Relaxed structures from a DFT study of interstitial Cu at the As core of the 90° Shockley partial in AlAs (F-43m)

They can include metastable forms and reference structures, such as a clean host or a free molecule. Learned potentials proposed many of the starting structures, and made any amorphous part.

The defect in the dipole's cell (Al288As288Cu, charge +1), relaxed in r2SCAN:
577
Lattice="19.6482 -19.728 0.0167 22.0094 19.728 -0.0284 0 0 16.0645" pbc="T T T"
Al 22.735 -16.025 0.011
As 15.683 -13.556 0.01
Al 18.014 -12.732 0.01
As 17.98 -10.269 0.007
As 10.992 -10.248 0.022
Al 20.305 -9.451 0.005
As 20.341 -6.989 0.005
As 27.228 -7.005 0.002
Al 22.66 -6.166 0.002
Al 29.537 -6.224 0.023
Al 8.614 -6.119 0.017
As 29.605 -3.751 0.019
As 36.277 -3.8 -0.007
As 8.519 -3.666 0.017
As 22.791 -3.7 0
Al 3.814 -2.861 0.009
Al 18.213 -2.87 0
Al 1.101 0.417 0.013
Al 7.931 0.402 0.038
As 35.479 2.83 0.009
As 21.193 2.873 -0.004
Al 23.515 3.709 -0.004
Al 37.807 3.71 -0.015
Al 16.687 3.755 -0.001
As 16.753 6.197 0.007
As 23.621 6.167 0
Al 19.045 7.003 0.001
Al 25.922 7.016 0.002
Al 33.067 7.009 -0.002
As 12.153 9.418 -0.011
As 19.064 9.454 0.007
As 26.001 9.465 0.001
Al 14.454 10.211 0.028
Al 21.359 10.287 -0.003
Al 28.327 10.293 0.014
As 21.322 12.745 -0.008
As 28.3 12.751 -0.005
Al 16.718 13.479 -0.002
Al 23.627 13.572 -0.012
As 23.512 16.029 -0.024
Al 18.884 16.827 -0.023
As 3.436 -0.416 0.071
Al 30.685 3.608 0.111
As 30.687 6.121 0.054
As 14.429 12.659 0.074
Al 31.922 -3.028 0.231
Al 13.977 0.613 0.25
As 32.479 -0.617 0.745
Al 11.652 0.604 1.359
As 34.78 -0.619 1.752
As 12.261 -3.574 1.858
As 28.852 -0.47 1.945
Al 24.367 0.418 1.941
As 10.969 2.93 1.92
As 16.978 -16.843 2.013
Al 19.295 -16.014 2.017
As 19.175 -13.558 2.015
As 26.065 -13.528 1.99
Al 14.492 -12.754 2.02
Al 21.489 -12.738 2.013
As 14.479 -10.274 2.014
As 21.453 -10.278 2.011
As 28.336 -10.281 1.997
Al 23.76 -9.453 2.011
Al 30.651 -9.531 2.009
Al 9.836 -9.387 2.042
Al 16.82 -9.445 2.017
As 30.642 -7.094 2.016
As 16.858 -6.977 2.021
As 23.789 -6.994 2.009
As 9.844 -6.901 2.024
Al 19.197 -6.161 2.015
Al 26.098 -6.192 2.007
Al 12.198 -6.055 1.954
As 5.031 -3.668 2.026
As 19.332 -3.698 2.019
As 26.196 -3.725 2.001
Al 35.151 -3.053 2.019
Al 21.67 -2.865 2.005
Al 28.501 -2.94 2.016
Al 14.706 -2.815 1.986
As 22.022 -0.413 1.987
Al 17.547 0.407 2.032
Al 39.321 0.432 1.969
As 4.226 2.869 1.998
As 17.769 2.868 2.007
As 24.687 2.874 1.993
Al 34.215 3.585 2.021
Al 20.067 3.704 2.01
Al 27.045 3.653 2.04
Al 6.491 3.752 1.962
Al 13.234 3.792 1.97
As 34.153 6.084 2.009
As 13.295 6.228 2.005
As 20.175 6.163 2.01
As 27.127 6.154 2.033
Al 8.714 7.005 1.957
Al 15.601 6.984 2.015
Al 22.475 7.007 2.01
As 15.61 9.428 2.032
As 22.517 9.465 2.007
As 29.516 9.461 2.022
Al 17.903 10.251 2.016
Al 24.828 10.3 2.008
As 17.866 12.705 2.017
As 24.809 12.759 2
Al 20.153 13.548 2.002
Al 27.131 13.6 2.006
As 20.037 16.006 1.987
Al 22.324 16.85 1.983
As 21.988 19.304 1.984
Al 32.932 -6.315 2.124
Al 7.359 -2.789 2.059
As 15.273 -0.421 2.063
Al 4.644 0.424 2.054
Al 29.508 6.99 2.09
As 7.023 -0.343 2.178
As 31.781 2.776 2.173
As 32.892 -3.876 2.267
Al 31.087 0.402 2.481
As 11.797 -0.388 3.675
Al 11.206 -2.758 3.928
As 38.115 -0.424 3.918
Al 27.7 0.407 3.905
Al 35.741 0.416 3.888
Al 9.866 3.78 3.949
As 20.443 -16.852 4.023
Al 22.746 -16.025 4.026
As 15.68 -13.565 4.024
As 22.63 -13.569 4.021
Al 18.011 -12.738 4.022
Al 24.93 -12.746 4.014
As 10.996 -10.269 4.038
As 17.982 -10.277 4.02
As 24.885 -10.293 4.016
Al 20.306 -9.457 4.019
Al 27.188 -9.501 4.008
Al 13.325 -9.394 4.016
As 27.185 -7.058 4.015
As 20.345 -6.996 4.017
As 13.34 -6.907 3.994
Al 29.499 -6.346 4.023
Al 22.66 -6.167 4.015
Al 15.702 -6.12 4.027
Al 8.688 -5.999 4.036
As 29.492 -3.921 4.008
As 36.283 -3.776 4.049
As 15.805 -3.655 4.036
As 22.787 -3.705 4.011
As 8.716 -3.488 4.038
Al 3.793 -2.87 4.025
Al 18.187 -2.853 4.023
Al 25.103 -2.886 4.007
As 3.443 -0.42 4.016
As 25.402 -0.426 3.979
Al 1.124 0.423 3.997
Al 14.093 0.39 4.038
Al 20.919 0.418 4.029
As 28.223 2.833 4.048
As 14.325 2.862 3.964
As 21.21 2.874 4.013
As 35.456 2.86 4.012
As 7.564 3.011 3.996
Al 16.621 3.685 4.007
Al 23.533 3.705 4.011
Al 37.802 3.703 3.987
As 16.72 6.144 4.02
As 9.857 6.226 3.959
As 23.641 6.172 4.009
Al 12.154 7.01 4.008
Al 19.019 6.972 4.016
Al 33 6.973 4.025
As 12.148 9.449 4.017
As 19.051 9.428 4.019
As 26.024 9.489 4.011
Al 14.461 10.202 4.047
Al 21.348 10.272 4.017
Al 28.359 10.333 4.029
As 21.313 12.73 4.009
As 28.362 12.813 4.008
Al 16.719 13.494 4.033
Al 23.617 13.562 4.006
As 23.497 16.018 3.993
Al 18.88 16.849 3.986
As 18.581 -0.411 4.08
As 30.657 6.106 4.097
Al 25.942 7.034 4.07
As 14.446 12.639 4.091
Al 30.63 3.624 4.163
Al 31.704 -3.052 4.269
Al 8.047 0.613 4.271
As 31.19 -0.63 4.805
Al 10.368 0.601 5.382
As 28.878 -0.624 5.782
As 34.807 -0.483 5.927
Al 39.302 0.421 5.936
As 10.98 2.934 5.936
As 16.959 -16.852 6.025
Al 19.282 -16.025 6.03
As 19.166 -13.566 6.032
As 26.063 -13.527 6.037
Al 14.52 -12.717 6.032
Al 21.482 -12.746 6.03
As 21.444 -10.286 6.029
As 28.338 -10.28 6.018
As 14.495 -10.249 6.019
Al 23.752 -9.463 6.021
Al 30.646 -9.509 6.043
Al 9.835 -9.393 6.045
Al 16.832 -9.437 6.027
As 16.871 -6.977 6.021
As 23.774 -7.007 6.025
As 9.844 -6.905 6.039
Al 19.206 -6.161 6.024
Al 26.083 -6.221 6.025
Al 12.194 -6.055 6.023
As 26.158 -3.766 6.023
As 5.008 -3.698 6.024
As 19.341 -3.703 6.02
As 12.252 -3.571 6.023
Al 28.465 -3.047 6.006
Al 21.677 -2.869 6.021
Al 35.125 -2.95 6.038
Al 7.323 -2.805 6.03
As 22.04 -0.42 6.028
Al 24.353 0.434 6.007
As 4.217 2.874 6.024
As 17.745 2.864 6.019
As 24.68 2.885 6.022
Al 13.267 3.723 5.981
Al 20.057 3.692 6.017
Al 27.027 3.7 6.027
Al 6.491 3.752 6.03
As 13.289 6.176 6.001
As 20.17 6.155 6.022
As 27.14 6.166 6.031
As 34.201 6.164 6.027
Al 8.716 7.001 5.979
Al 15.59 6.967 6.03
Al 22.475 6.993 6.023
As 22.516 9.453 6.02
As 29.514 9.47 6.039
Al 17.904 10.236 6.028
Al 24.828 10.286 6.025
As 17.875 12.686 6.029
As 24.8 12.744 6.012
Al 20.155 13.553 6.015
Al 27.12 13.577 6.011
As 20.037 16.016 5.997
Al 22.326 16.858 5.998
As 22.003 19.316 5.973
As 30.64 -7.068 6.052
Al 32.941 -6.306 6.111
Al 14.666 -2.793 6.063
As 6.749 -0.409 6.103
Al 4.476 0.414 6.062
Al 17.378 0.416 6.072
Al 34.28 3.7 6.053
Al 29.48 6.996 6.074
As 15.607 9.415 6.052
As 32.909 -3.863 6.198
As 14.994 -0.348 6.185
As 31.947 2.834 6.18
Al 32.597 0.451 6.49
As 10.222 -0.406 7.681
Al 10.839 -2.782 7.936
Al 27.941 0.416 7.915
Al 35.963 0.397 7.888
As 20.433 -16.854 8.041
Al 22.735 -16.025 8.044
As 15.682 -13.556 8.042
As 22.633 -13.563 8.039
Al 18.012 -12.732 8.042
Al 24.923 -12.704 8.031
As 17.98 -10.269 8.039
As 24.897 -10.254 8.032
Al 20.305 -9.451 8.037
Al 27.208 -9.463 8.025
Al 13.331 -9.421 8.032
As 13.37 -6.951 8.008
As 20.342 -6.988 8.038
As 27.229 -7.006 8.034
Al 22.661 -6.164 8.035
Al 8.613 -6.118 8.05
Al 15.722 -6.145 8.032
As 36.276 -3.799 8.025
As 8.519 -3.665 8.05
As 15.854 -3.69 8.027
As 22.793 -3.699 8.032
Al 3.814 -2.86 8.042
Al 18.213 -2.87 8.032
Al 25.114 -2.871 8.024
As 18.584 -0.428 8.026
As 25.562 -0.421 7.953
As 38.264 -0.435 7.974
Al 1.1 0.417 8.045
Al 20.899 0.421 8.014
As 35.475 2.833 8.042
As 7.628 2.877 8.01
As 21.197 2.874 8.028
As 28.246 2.859 8.008
As 14.405 3.012 8.015
Al 23.52 3.713 8.026
Al 37.803 3.711 8.018
Al 9.884 3.763 7.951
Al 16.687 3.755 8.031
As 9.854 6.207 7.982
As 16.753 6.197 8.039
As 23.635 6.172 8.031
Al 12.159 6.977 8.01
Al 19.046 7.002 8.032
Al 25.957 6.997 8.033
Al 32.995 6.981 8.036
As 12.153 9.418 8.021
As 19.065 9.453 8.039
As 26.001 9.457 8.032
Al 21.361 10.286 8.029
Al 28.327 10.289 8.045
As 21.322 12.744 8.024
As 28.3 12.75 8.027
Al 16.717 13.479 8.03
Al 23.627 13.573 8.02
As 23.512 16.029 8.008
Al 18.883 16.828 8.01
As 10.993 -10.261 8.055
Al 29.537 -6.224 8.055
As 29.604 -3.752 8.051
As 3.436 -0.416 8.103
Al 7.931 0.403 8.07
Al 30.637 3.637 8.135
As 30.656 6.119 8.074
Al 14.454 10.211 8.061
As 14.428 12.66 8.107
Al 31.92 -3.026 8.263
Al 13.977 0.613 8.282
As 32.478 -0.615 8.776
Al 11.652 0.605 9.392
As 34.779 -0.619 9.783
As 12.261 -3.574 9.89
As 16.977 -16.843 10.045
Al 19.294 -16.014 10.049
As 19.175 -13.558 10.047
As 26.065 -13.528 10.022
Al 21.489 -12.738 10.045
As 14.479 -10.275 10.046
As 21.453 -10.278 10.043
As 28.336 -10.281 10.029
Al 23.76 -9.453 10.043
Al 30.651 -9.531 10.042
Al 16.819 -9.445 10.049
As 30.642 -7.094 10.048
As 23.789 -6.994 10.041
Al 19.197 -6.161 10.046
Al 26.098 -6.192 10.038
Al 12.197 -6.055 9.984
As 26.197 -3.726 10.033
Al 21.67 -2.864 10.036
Al 28.501 -2.94 10.049
Al 14.705 -2.815 10.018
As 28.853 -0.476 9.974
As 22.024 -0.412 10.018
Al 24.37 0.422 9.964
Al 39.321 0.433 10
As 4.227 2.869 10.031
As 10.969 2.93 9.952
As 17.769 2.868 10.039
As 24.695 2.875 10.023
Al 20.068 3.703 10.039
Al 27.055 3.677 10.032
Al 6.491 3.752 9.995
Al 13.234 3.792 10.002
As 27.149 6.148 10.03
As 34.152 6.086 10.034
As 13.295 6.228 10.037
As 20.175 6.163 10.041
Al 8.714 7.005 9.989
Al 15.601 6.984 10.047
Al 22.477 7.004 10.034
As 22.519 9.464 10.039
Al 17.904 10.251 10.047
Al 24.831 10.301 10.033
As 17.866 12.705 10.048
As 24.809 12.761 10.032
Al 20.154 13.548 10.034
Al 27.131 13.6 10.036
As 20.037 16.006 10.019
Al 22.324 16.851 10.015
As 21.987 19.304 10.016
Al 14.485 -12.755 10.051
Al 9.834 -9.389 10.064
As 16.858 -6.977 10.053
As 9.844 -6.901 10.055
As 5.031 -3.667 10.058
As 19.333 -3.698 10.051
Al 35.15 -3.052 10.051
Al 7.358 -2.788 10.091
As 15.273 -0.422 10.095
Al 4.644 0.424 10.086
Al 17.547 0.407 10.064
Al 34.203 3.59 10.052
Al 29.491 6.975 10.079
As 15.611 9.428 10.064
As 29.519 9.455 10.052
Al 32.932 -6.315 10.156
As 7.023 -0.342 10.211
As 31.769 2.782 10.187
As 32.891 -3.876 10.298
Al 31.083 0.409 10.508
As 11.797 -0.388 11.707
Al 27.698 0.41 11.924
Al 35.74 0.415 11.918
Al 24.93 -12.746 12.046
As 24.885 -10.294 12.048
Al 27.188 -9.501 12.041
Al 13.324 -9.394 12.045
As 27.185 -7.059 12.047
As 20.345 -6.996 12.049
As 13.34 -6.907 12.025
Al 22.66 -6.167 12.046
As 29.492 -3.923 12.04
As 22.787 -3.705 12.042
Al 25.103 -2.886 12.036
Al 11.206 -2.758 11.96
As 3.443 -0.421 12.048
As 25.401 -0.426 12.006
As 38.115 -0.424 11.95
Al 1.124 0.423 12.029
As 14.325 2.862 11.996
As 21.21 2.874 12.044
As 35.455 2.859 12.04
As 7.564 3.011 12.029
Al 16.621 3.685 12.038
Al 23.534 3.705 12.03
Al 37.801 3.702 12.019
Al 9.866 3.78 11.982
As 9.857 6.226 11.991
As 23.638 6.173 12.042
Al 12.154 7.01 12.04
Al 19.019 6.972 12.047
Al 25.936 7.037 11.973
Al 32.999 6.973 12.044
As 12.148 9.449 12.049
As 26.023 9.491 12.043
Al 21.348 10.272 12.045
Al 28.358 10.333 12.047
As 21.313 12.73 12.041
As 28.362 12.813 12.04
Al 23.617 13.562 12.037
As 23.497 16.018 12.025
Al 18.88 16.849 12.017
As 20.443 -16.852 12.055
Al 22.746 -16.025 12.059
As 15.681 -13.565 12.052
As 22.63 -13.569 12.053
Al 18.012 -12.738 12.053
As 10.995 -10.269 12.065
As 17.982 -10.277 12.052
Al 20.306 -9.457 12.051
Al 29.499 -6.347 12.056
Al 15.702 -6.12 12.058
Al 8.688 -5.999 12.065
As 36.283 -3.776 12.08
As 15.805 -3.655 12.068
As 8.716 -3.488 12.071
Al 3.793 -2.87 12.056
Al 18.187 -2.853 12.054
As 18.581 -0.411 12.111
Al 14.093 0.39 12.07
Al 20.918 0.418 12.057
As 28.221 2.837 12.06
As 16.72 6.144 12.052
As 30.655 6.106 12.108
As 19.051 9.428 12.05
Al 14.461 10.202 12.079
As 14.446 12.639 12.123
Al 16.719 13.494 12.065
Al 30.628 3.624 12.18
Al 31.704 -3.053 12.301
Al 8.047 0.613 12.303
As 31.192 -0.628 12.835
Al 10.368 0.601 13.414
As 28.876 -0.624 13.802
As 28.338 -10.28 14.05
As 14.496 -10.248 14.05
Al 28.465 -3.051 14.038
As 34.809 -0.484 13.959
Al 24.349 0.43 14.03
Al 39.302 0.42 13.968
As 10.98 2.934 13.969
Al 13.267 3.723 14.013
Al 20.057 3.692 14.047
Al 27.013 3.682 14.024
As 13.29 6.176 14.034
As 27.102 6.182 14.021
As 34.206 6.16 14.046
Al 8.716 7.001 14.012
Al 22.472 6.996 14.049
As 24.799 12.743 14.044
Al 20.155 13.553 14.047
Al 27.119 13.577 14.041
As 20.037 16.016 14.029
Al 22.326 16.858 14.031
As 22.003 19.316 14.005
As 16.959 -16.853 14.056
Al 19.283 -16.025 14.062
As 19.167 -13.566 14.064
As 26.063 -13.527 14.069
Al 14.529 -12.716 14.061
Al 21.483 -12.746 14.063
As 21.444 -10.286 14.061
Al 23.752 -9.463 14.054
Al 30.646 -9.51 14.076
Al 9.837 -9.39 14.067
Al 16.834 -9.437 14.058
As 30.64 -7.069 14.085
As 16.871 -6.976 14.053
As 23.774 -7.007 14.057
As 9.843 -6.904 14.07
Al 32.941 -6.307 14.143
Al 19.206 -6.162 14.056
Al 26.083 -6.222 14.057
Al 12.195 -6.055 14.053
As 26.157 -3.766 14.054
As 5.008 -3.699 14.056
As 19.341 -3.703 14.052
As 12.251 -3.571 14.055
Al 35.126 -2.952 14.07
Al 21.677 -2.871 14.052
Al 7.323 -2.806 14.061
Al 14.667 -2.793 14.094
As 6.749 -0.41 14.135
As 22.037 -0.421 14.059
Al 4.476 0.413 14.095
Al 17.378 0.416 14.104
As 4.217 2.874 14.057
As 17.745 2.864 14.052
As 24.67 2.884 14.054
Al 34.288 3.693 14.083
Al 6.491 3.752 14.062
As 20.169 6.155 14.054
Al 15.59 6.967 14.062
Al 29.493 7.015 14.067
As 15.607 9.415 14.084
As 22.514 9.454 14.053
As 29.511 9.478 14.071
Al 17.903 10.235 14.06
Al 24.824 10.286 14.051
As 17.875 12.686 14.061
As 32.909 -3.864 14.23
As 14.994 -0.348 14.217
As 31.951 2.83 14.199
Al 32.6 0.445 14.523
As 10.222 -0.406 15.713
Al 27.929 0.367 15.938
Al 35.965 0.393 15.92
As 13.37 -6.948 16.041
Al 10.839 -2.783 15.969
As 25.548 -0.423 15.985
As 38.266 -0.436 16.007
Al 20.898 0.419 16.046
As 28.259 2.844 16.05
As 7.628 2.876 16.043
As 14.405 3.012 16.047
Al 9.884 3.763 15.983
Cu 28.304 5.404 16.026
As 9.854 6.207 16.015
Al 12.159 6.977 16.043
As 20.433 -16.855 16.073
As 22.633 -13.563 16.071
Al 24.924 -12.704 16.063
As 24.897 -10.254 16.064
Al 27.209 -9.463 16.057
Al 13.34 -9.417 16.064
Al 15.723 -6.145 16.064
As 15.854 -3.69 16.06
Al 25.112 -2.878 16.056
As 18.583 -0.428 16.058
